Computed values

VCo3Ni4(100) surface [I4/mmm], 3.4 Å thick by r²SCAN (remark: doubtful) → density of states within about 0.2 eV of the Fermi level 0.932 states/eV per atom, spin polarisation near the Fermi level -52.84 %, largest spin moment on one atom 2.124 μB
CoNi3Cu2(11-20) surface [P3m1], 3.7 Å thick by HSE → density of states within about 0.2 eV of the Fermi level 0.226 states/eV per atom, spin polarisation near the Fermi level -7.25 %, largest spin moment on one atom 2.271 μB
SrMg2Ag4, film, in (100) orientation,, with a thickness of about 11 Å, orientation given in the ordered crystal's own axes by LDA (remark: doubtful) → density of states within about 0.2 eV of the Fermi level 0.434 states/eV per atom
AuGa2 [Fm-3m] by WC → density of states within about 0.2 eV of the Fermi level 0.314 states/eV per atom, mean Fermi velocity 11.16 10⁵ m/s